PBEsol on r2SCAN geometries predicts that slip by 1/2[110] on (001) in CdS in F-43m (between atomic planes 1.47 Å apart) (remark: not checked against measurements) has an unstable stacking energy, atoms relaxed laterally as well as along the fault normal of 1144 mJ/m².
LDA on r2SCAN geometries gives 1/6[11-2](111) slip in indium arsenide in F-43m (glide set, ε⊥ = +3% (tension positive), work against the corresponding fixed normal stress included) (remark: not checked against measurements) an unstable stacking energy, atoms relaxed only perpendicular to the fault plane of 992 mJ/m² and a generalised stacking fault energy at complete slip, with relaxation restricted to the normal direction of 34.7 mJ/m².
PBEsol on r2SCAN geometries gives 1/2[1-11](110) slip in IrAl in Pm-3m (remark: not checked against measurements; the energy rises all the way to the end) an unstable stacking energy, atoms relaxed only perpendicular to the fault plane of 1364 mJ/m².
PBEsol on r2SCAN geometries predicts that shear displacement by [010] across the (101) plane in nickel monosilicide in Pnma (slip between adjacent atomic layers 1.36 Å apart, cell setting with b < a < c) (remark: not checked against measurements) has an unstable stacking energy, atoms relaxed laterally as well as along the fault normal of 1444 mJ/m².
PBEsol on r2SCAN geometries gives shear displacement by [100] across the (001) plane in cobalt disilicide in Fm-3m (interlayer distance across the slip plane: 1.33 Å) (remark: not checked against measurements) an unstable stacking energy, atoms relaxed only perpendicular to the fault plane of 2000 mJ/m².
LDA on r2SCAN geometries predicts that 1/6[11-2](111) slip in gold in Fm-3m (ε∥ = −2% (biaxial, in-plane, tension positive)) (remark: not checked against measurements) has an unstable stacking energy, atoms relaxed only perpendicular to the fault plane of 42.1 mJ/m² and a generalised stacking fault energy at complete slip, with relaxation restricted to the normal direction of 1.6 mJ/m².
LDA on r2SCAN geometries gives 1/2[1-10](111) slip in indium antimonide in F-43m (shuffle-type slip, both in-plane axes elongated by 2%) (remark: not checked against measurements) an unstable stacking energy, atoms relaxed only perpendicular to the fault plane of 683 mJ/m².
LDA on r2SCAN geometries gives 1/2[110](001) slip in scandium nitride in Fm-3m (interlayer distance across the slip plane: 2.25 Å) (remark: not checked against measurements) an unstable stacking energy, atoms relaxed only perpendicular to the fault plane of 2691 mJ/m².